Calculated properties

Compound	Space group	System	Method	Remark	Result
wurtzite AlN	P63mc	B on Al's site next to O on N's site, in its lowest form at each charge	HSE06	not checked against measurements	lowest principal value of the force dipole tensor at defect charge q = 0 (positive when it dilates the crystal) -13.4 eV; second-largest principal component of the elastic dipole tensor for charge state 0 (positive if the defect expands the lattice) -11.1 eV; largest eigenvalue of the defect force-dipole tensor at charge 0 (positive when the defect expands the lattice) 2.3 eV
zinc-blende BN	-	defect pair of O replacing N and an interstitial H atom, lowest-energy configuration for each charge state	HSE06	the pair may not be bound; not checked against measurements	defect level E(+2/0) − Ev, hydrostatic strain with ΔV/V₀ = -1.5% 2.456 eV; defect level E(+2/0) − Ev, hydrostatic strain with ΔV/V₀ = +1.5% 2.474 eV; defect level (+2/0) above Ev with -2% biaxial strain in the (001) plane, in the energetically preferred orientation 2.378 eV; defect level (+2/0) above Ev with +2% biaxial strain in the (001) plane, in the energetically preferred orientation 2.326 eV; Fermi level above EV at which the stable charge state changes between +2 and 0, for the lowest-energy defect orientation at -1% strain under uniaxial stress along [110] 2.421 eV; Fermi level above EV at which the stable charge state changes between +2 and 0, for the lowest-energy defect orientation at +1% strain under uniaxial stress along [110] 2.446 eV
amorphous Ga-Zn oxide (Ga:Zn = 2:1)	-	Ga atom (bonded to 4 O at 1.83 to 1.88 Å), defect-free, quenched sample 2	r2SCAN with semicore states	such values missed their lab check; a learned potential made the glass	⁷¹Ga NMR quadrupolar coupling parameter C_Q -9.0 MHz
Ru(0001)-(2×2) with 0.25 ML of O in hcp sites	-	surface Ru atom (bonded to 9 Ru, and to Cl and Si of the adsorbate; 1.2 Å below the adsorbate-free surface's top heavy atom) beside reacted SiH3Cl (split into ClHSi (on O and Ru) and 2 × H (on Ru)), areal coverage of 0.99 per square nanometer	RPBE ΔSCF on r2SCAN+rVV10 geometries	its lab check passed, but had no case like this; other products may be lower	Ru 3d5/2 BE (vs. EF, one-point calibration to experiment) 279.73 eV; binding energy offset of the ruthenium 3d5/2 photoemission peak from the substrate's own peak -0.26 eV
amorphous In-Ga-Zn-O (In:Ga:Zn = 5:1:3)	-	O atom (bonded to 2 In and 1 Ga; 2.47 Å from the defect) at an O vacancy (charge +2; the missing O was bonded to 4 In; nearest metals In at 2.1 Å, In at 2.4 Å, In at 2.5 Å, In at 2.6 Å and Zn at 3.7 Å)	r²SCAN	such values missed their lab check; a learned potential made the glass	¹⁷O quadrupole coupling constant (C_Q) 6.59 MHz; asymmetry parameter η of the electric field gradient tensor 0.38
C interstitial at the coincidence-site-lattice interface between tetragonal MoSi2(110) and N-terminated TiN(111)	-	interfacial solute density of one atom per 0.71 nm², 4:9 surface cells in coincidence at 0.1°, TiN side strained by 0.9% and 0.6%	RPBE	the same calculation in r2SCAN missed its lab check; an idealized interface, with no sites tried inside the TiN; the fracture surfaces are metastable	effect of solute on work of separation, per solute atom, Rice-Wang (positive = cohesion-enhancing, negative = embrittling), MoSi2-side fracture surface carrying the solute -1.06 eV
solid Rh(cod)(C5H5)	-	molecular crystal, sp. gr. P21/c, Z(primitive) = 4, assumed isotypic with the Co analogue	r2SCAN-D4//rev-vdW-DF2	the same calculation in rev-vdW-DF2 missed its lab check on differences between like compounds	static-lattice sublimation energy 96.7 kJ mol⁻¹; subl. enthalpy (298 K) 91.2 kJ mol⁻¹; van der Waals (D4) contribution to the static-lattice sublimation energy 63.2 kJ mol⁻¹
pristine Pt(111)	-	reaction Si(nPr)(OMe)3 → Si(nPr)(OMe)2* + OMe* (Si(nPr)(OMe)3 = trimethoxy(propyl)silane), cell footprint 1.07 nm², gas pressure set to 10 Pa	transition-state theory on optB88-vdW//r2SCAN+rVV10	r2SCAN+rVV10 missed its lab check on sticking probabilities; its electronic state is in doubt	log10(k/s⁻¹) from the adsorbed state at 250 °C 2.7
NH2/NH-terminated amorphous Si3N4 (4.3 NH2/nm², 4.3 NH/nm²)	-	(1,3-cyclohexadiene)(p-cymene)ruthenium adsorbed on a full inhibitor layer of acetic acid (bound by AcOH + NH2* → C2H3O2* + NH3; 4.3 per nm²), lateral cell area: 1.16 nm²	transition-state theory on rev-vdW-DF2//r2SCAN+rVV10	not checked against measurements; one patch of a glass that a learned potential made; the slab has a lower form; with estimated vibrations	Arrhenius activation energy for molecular desorption (250 °C) 0.74 eV; log10 of the molecular desorption rate constant in s⁻¹ at 150 °C 10.1; log10 of the molecular desorption rate constant in s⁻¹ at 250 °C 11.8; log10 of the molecular desorption rate constant in s⁻¹ at 350 °C 13.0
the gas-phase dissociative ionization e⁻ + WHF → WF + H⁺ + 2 e⁻	-	-	ωB97M-V//ωB97X-D3(BJ)	not checked against measurements	0 K thermochemical limit for the reaction 16.58 eV
one Pt atom filling a single Ta vacancy 1.3 Å beneath the Al-terminated (110) facet of Al3Ta	-	-	BEEF-vdW on rescaled rev-vdW-DF2 geometries	the same calculation in rev-vdW-DF2 missed its lab check on pure metals	ΔE_sub (Pt from Pt(s), Ta to Ta(s)) -0.11 eV; segregation energy ΔE_seg referenced to a like site 4.0 Å beneath the surface (negative values favour this site) 0.09 eV
CH2CHCH2/RhSi(011) adlayer system with Si termination (MnP-type, b < a < c)	-	simulation cell of 1.58 nm² in the surface plane	rev-vdW-DF2	a forced packing, past saturation	surface work function at 8.2 adsorbates/nm² 4.19 eV; layer-averaged Bader charge of the adsorbates at a surface density of 8.2 nm⁻² -0.48 e
CF2 adsorbed on bare bixbyite Y2O3(111)	-	coverage 0.52 per nm², reacted: split into CO (with O from the surface, on Y) and 2 × F (on Y), 2 C-F bonds opened	RPBE-D3//r2SCAN+rVV10	not checked against measurements; other products may be lower	reactive adsorption energy relative to the gas-phase molecule (negative = exothermic) -5.40 eV
(21-30) 180° domain wall in wurtzite CuI	-	IDB* model, kink interval 2½ cells, step mechanism: kink motion	r²SCAN	not checked against measurements	DW energy 29.8 mJ/m²; domain-wall motion barrier per unit wall area 45.0 mJ/m²; polarisation change across the domain wall 52.3 μC cm⁻²
4H-SiC	P6_3mc, hexagonal	Fe replacing C, Wyckoff 2a site, 4-fold coordinated by Si, mean neighbour distance 1.89 Å	r2SCAN with HSE06 band edges	this method missed its lab check	maximum stable charge state 3 e
one Bi atom dissolved in the fluorosilicate dielectric (SiOF) with 7% F	-	+2 charge state, Fermi level at the middle of the gap, averaged over supercells using the most stable site in each	r²SCAN	not checked against measurements; the glass is a bond-switching model	heat of solution relative to bulk Bi 4.30 eV; solution energy relative to an isolated Bi atom 2.02 eV
reaction Al(CH3CH(CH2)CH3)2(acac)* → Al(CH3CH(CH2)CH3)2* + acac* on Al-terminated θ-CuAl2(001)	-	acac: acetylacetonate	rev-vdW-DF2	this method missed its lab check; DFT didn't follow the whole path	transition-state energy relative to the adsorbed reactant 1.57 eV; Ea,app (from the gas-phase reactant) -0.48 eV
clean C54-TiSi2(001) slab	-	surface Si atom (bonded to 3 Si and 4 Ti, and to Al of the adsorbate; 0.6 Å below the adsorbate-free surface's top heavy atom) beside intact adsorbed AlMe2(OiPr), areal coverage of 0.64 per square nanometer	r2SCAN+rVV10	the thin slab distorts; the surface is metastable, as it has a lower form; a bond of the surface opens	d_min(Si–Si) 2.29 angstrom; longest Si–Si bond length 2.37 angstrom; shortest Si-Ti bond distance 2.52 angstrom; maximum bond distance r_max(Si–Ti) 2.88 angstrom; distance from surface Si to the bonded Al atom of the adsorbate 2.60 angstrom
Ta(OEt)5 adsorbed on bare Cu(111)	-	adsorbed as the whole molecule, 0.67 per square nanometre	rev-vdW-DF2	the same calculation in r2SCAN+rVV10 missed its lab check; counts from the monomer, though the vapour can be largely dimers	adsorption energy E_ads (negative = exothermic) -1.29 eV
amorphous In-Ga-Zn-O (In:Ga:Zn = 3:2:1)	-	O atom (bonded to 4 In at 2.12 to 2.30 Å), melt-quench model no. 2, without defects	r²SCAN	such values missed their lab check; a learned potential made the glass	¹⁷O quadrupole coupling constant (C_Q) -2.23 MHz; asymmetry parameter η of the electric field gradient tensor 0.41
O on Te's site beside a vacancy of Te across the layer in free-standing monolayer 2H-MoTe2	-	-	r2SCAN+rVV10	a lower bound, as the guest's own compounds aren't counted; not checked against measurements	energy of formation when neutral, molybdenum-rich, taking oxygen from O2 gas -0.46 eV; energy of formation when neutral, tellurium-rich, taking oxygen from O2 gas 0.20 eV
gas-phase formation of Nb(SiCl3)Cl4 and HCl from NbCl5 and SiHCl3 by silylation	-	-	transition-state theory with Eckart tunneling on r2SCAN-D4//ωB97X-D3(BJ)	not checked against measurements	decadic logarithm of the reaction rate constant in cm³ per molecule per second at 100 °C in the high-pressure limit -32.7; decadic logarithm of the reaction rate constant in cm³ per molecule per second at 200 °C in the high-pressure limit -29.0; decadic logarithm of the reaction rate constant in cm³ per molecule per second at 300 °C in the high-pressure limit -26.5; decadic logarithm of the reaction rate constant in cm³ per molecule per second at 400 °C in the high-pressure limit -24.8
one Xe atom on free-standing monolayer h-BN with a ten-atom hole (two fused rings) whose 8 rim atoms each carry one H	-	the relaxed defect's two sides differ, and one is called the upper	transition-state theory on r2SCAN+rVV10	not checked against measurements; rough, by a factor of ten or more; no tunnelling	log10 of the number of permeation-barrier crossings per pore per second from feed gas at 1 bar and 25 °C -4.3; log10 of the frequency factor in s⁻¹ for passage through a single pore from the gas at 1 bar, 25 °C 5.8; log10 of the number of permeation-barrier crossings per pore per second from feed gas at 1 bar and 400 °C 1.5; log10 of the frequency factor in s⁻¹ for passage through a single pore from the gas at 1 bar, 400 °C 6.0
V(OH)3⁺ formation from gas-phase VO(OH)3 (e⁻ + VO(OH)3 → V(OH)3⁺ + O + 2e⁻)	-	-	CCSD(T)//ωB97X-D3(BJ)	not checked against measurements; some of this molecule's thresholds have a large triples correction	0 K thermochemical limit for the reaction 14.01 eV
a free-standing (101) film of 8 cation layers cut from non-polar orthorhombic (Pbcn) ZrO2	-	indexed on a 5.0 × 5.6 × 5.2 Å cell, bare	r2SCAN+rVV10	not checked against measurements; the Pbcn crystal isn't quite a minimum; the film left that phase as it relaxed, and what it became depends on the search	effective CN in cation plane 1, numbered from the surface inward and averaged over both faces 5.5; effective CN in cation plane 2, numbered from the surface inward and averaged over both faces 6.3; effective CN in cation plane 3, numbered from the surface inward and averaged over both faces 6.0; effective CN in cation plane 4, numbered from the surface inward and averaged over both faces 6.1
gaseous TiCl⁻	-	triplet, anion of: titanium monochloride	ωB97X-D3(BJ)	-	Ti partial atomic charge (Hirshfeld) -0.56 e; Cl partial atomic charge (Hirshfeld) -0.43 e; unpaired spin population on titanium from Hirshfeld analysis 1.96; unpaired spin population on chlorine from Hirshfeld analysis 0.04
CoAl	Pm-3m, cubic	interstitial O atom, p(O2) = 1 bar, compound formation neglected	r2SCAN+rVV10 on rescaled r2SCAN geometries	not checked against measurements; run without spin, though r2SCAN would give the crystal moments	log10 of the equilibrium concentration of dissolved O in atoms per host atom at 100 °C -5.0; log10 of the equilibrium concentration of dissolved O in atoms per host atom at 400 °C -4.6; log10 of the equilibrium concentration of dissolved O in atoms per host atom at 800 °C -4.3
surface-bound Br atom on Si-terminated NbSi2(10-12)	-	-	optB88-vdW//rev-vdW-DF2	the same calculation in rev-vdW-DF2 missed its lab check	E_ads (negative if bound) -3.22 eV; formation energy relative to HBr(g) and H2(g) -1.59 eV
gas-phase reaction SiMe3(CH2Ph) → SiMe3 + CH2Ph	-	-	a collision-limit estimate on r2SCAN-D4//PBE0-D3(BJ)	not checked against measurements	upper bound on log10(k∞/s⁻¹) at 200 °C -13.6; upper bound on log10(k∞/s⁻¹) at 300 °C -7.8; upper bound on log10(k∞/s⁻¹) at 400 °C -3.7
amorphous indium zinc oxide (1:3 In:Zn) with one O replaced by Cl	-	-	r²SCAN	a learned potential made the glass; not checked against measurements	σ(ΔE_rxn) over sites for filling V_O from ½Cl2 (q = 0 → +1, EF = EC) 0.59 eV; σ(ΔE_rxn) over sites for filling V_O from ½Cl2 (q = +2 → +1, EF = EC) 0.71 eV
Pd2B	Pnnm, orthorhombic	(100)-oriented single crystal, current direction [001], completely diffuse boundary scattering at the surfaces	r2SCAN + a Boltzmann size-effect model	not checked against measurements; its bulk resistivity comes from a calculation that missed its lab check	ρ_film (5 nm, 295 K) 39.9 μΩ cm; ρ_film (10 nm, 295 K) 32.0 μΩ cm; ρ_film (20 nm, 295 K) 27.5 μΩ cm
gaseous AlCl3 in the saturated vapor over solid AlCl3	-	layered solid with C2/m symmetry and 2 formula units per primitive unit cell	PBE0-D4//rev-vdW-DF2	the same calculation in rev-vdW-DF2 missed its lab check on differences between like compounds; melting and decomposition are ignored	mole fraction at the temperature giving a vapor pressure of 1 Torr 0.0024